First-principles data

rhombohedral MgHfAs$_{2}$ (11$\bar{2}$0) [R3m], 5.7 Å thick layer | GGA-PBEsol | surface energy σ: 1.2 J/m^2
rhombohedral Pd$_{3}$Te$_{2}$ (0001) [R32], 7.9 Å thick layer | GGA-PBEsol | surface energy σ: 1.2 J/m^2
MnPt2Cu6 [C2/m], (100) surface, 10.5 Å film | r²SCAN (remark: not the ground state) | surface energy σ: 1.9 J/m^2
orthorhombic SrPb$_{2}$F$_{6}$ (100) [Immm], 8.3 Å thick layer | GGA-PBEsol | surface energy σ: 0.3 J/m^2
orthorhombic GaAsO$_{4}$ (110) [C222$_{1}$], 15.0 Å thick layer | LAK (remark: doubtful: it includes the strain energy of another functional's geometry) | surface energy σ: 0.9 J/m^2
hexagonal LaRu (11$\bar{2}$0) [P6$_{3}$/mmc], 4.9 Å thick layer | HSE06 (remark: doubtful: it includes the strain energy of another functional's geometry) | surface energy σ: 1.0 J/m^2
trigonal Ca$_{2}$H$_{3}$Br (11$\bar{2}$0) [P$\bar{3}$m1], 11.6 Å thick layer | BLYP (remark: doubtful: it includes the strain energy of another functional's geometry) | surface energy σ: 0.3 J/m^2
orthorhombic Pt$_{4}$In (001) [Imma], 6.9 Å thick layer | HSE06 (remark: doubtful: it includes the strain energy of another functional's geometry) | surface energy σ: 1.6 J/m^2
cubic Cu$_{3}$Ge (311) [Pm$\bar{3}$m], 4.4 Å thick layer | r²SCAN | surface energy σ: 1.1 J/m^2
tetragonal NiNbO$_{4}$ (100) [I4$_{1}$md], 9.8 Å thick layer | HISS (remark: doubtful: it includes the strain energy of another functional's geometry) | surface energy σ: 0.8 J/m^2
Co2Pd3Ni2 [R3m], (11-20) surface, 6.5 Å film | r²SCAN | surface energy σ: 1.8 J/m^2
tetragonal V$_{2}$MoO$_{6}$ (100) [P4$_{2}$/mnm], 4.7 Å thick layer | PET-OMat-S (machine-learned potential) | surface energy σ: 1.1 J/m^2